Compound; Symmetry; System; Functional; Result; experiment
cubic ordered Zr0.75Ti0.25O2; P-43m, cubic; at 7.5 GPa; HSE06 hybrid DFT; cell volume per atom 10.5 A^3/atom; -
trigonal Sn3Cu5Ni4; P3m1, trigonal; +1% biaxial strain in the (11-20) plane; OFR2; electronic DOS in a window of about ±0.4 eV centered on the Fermi energy 0.479 states/eV per atom; -
hexagonal ZnRbP; P-6m2, hexagonal; -; BEEF-vdW; "elastic modulus C13 6.99 GPa; elastic modulus C33 51.29 GPa; elastic modulus C44 13.74 GPa; Poisson's ratio (Voigt–Reuss–Hill average) 0.214; aggregate compressional wave velocity VP 4.204 km/s; speed of sound (shear waves, polycrystal) 2.537 km/s"; -
NbIr2; P6/mmm; -; BLYP; enthalpy of formation -0.31 eV per atom; -
tetragonal AlRu2Lu3; P4/mmm, tetragonal; -1.2% biaxial strain in the (001) plane; mBEEF; electronic DOS in a window of about ±0.2 eV centered on the Fermi energy 0.521 states/eV per atom; -
trigonal Al2TiLa3O9; P-3m1, trigonal; +3% biaxial strain in the (11-20) plane; r2SCAN meta-GGA; cell volume per atom 11.7 A^3/atom; -
monoclinic zinc tantalate; C2, monoclinic; +2.4% biaxial strain in the (001) plane; HSE06 hybrid DFT; calculated smallest valence-to-conduction band gap at the same k-point 5.498 eV; unstrained ZnTa2O6 (Pbcn): band gap = 4.36 eV
hexagonal AlPtZr; P-62m, hexagonal; -2% uniaxial strain along [1-100]; r2SCAN meta-GGA; calculated energy gap 0.00 eV; -